Simulation summary

A 2D slab of platinum ditelluride (PtTe2) was studied in DFT-PBE, where its ionization energy equals 4.78 eV.
A 2D slab of calcium thioaluminate (CaAl2S4) was studied in HSE06@PBE, where its ionization energy equals 6.04 eV.
Within HSE06@PBE, a 2D slab of Sn2Pb2S3Te (remark: doubtful) is found to have an ionization energy of 3.13 eV.
A sheet of PbBr2 was studied in DFT (LDA), where its ionization energy equals 7.03 eV.
Within HSEsol, a 2D slab of BiScSeTe2 (uniaxial ε = +1.2% along the shortest lattice translation) is found to have an ionization energy of 5.77 eV.
A 2D slab of Hf3TiS8 was studied in DFT-PBE, where its ionization energy equals 6.14 eV.
A 2D slab of WMoSe4 was studied in optB86b-vdW, where its ionization energy equals 5.41 eV.
A 2D slab of WSSe (in-plane εxx = εyy = +2%) was studied in r²SCAN+SOC (remark: doubtful), where its ionization energy equals 5.15 eV.
Within optB86b-vdW, a 2D slab of Sn4S5Se3 (+1% in-plane uniaxial strain perpendicular to the shortest lattice vector) (remark: doubtful) is found to have an ionization energy of 6.23 eV.
A 2D slab of germanium carbide (GeC) (uniaxial ε = +1.6% along the shortest lattice translation) was studied in PBE+D3, where its ionization energy equals 4.47 eV.
Within DFT-r2SCAN, a sheet of MoTe2 is found to have an ionization energy of 5.07 eV.
A 2D slab of gallium germanium telluride (GaGeTe) was studied in DFT (LDA), where its ionization energy equals 5.19 eV.